DFT results

Compound & Symmetry & Theory & Average volume per atom [Å³/atom] \\
\hline
C15 ScAl$_2$ & Fd$\bar{3}$m & LAK & 18 \\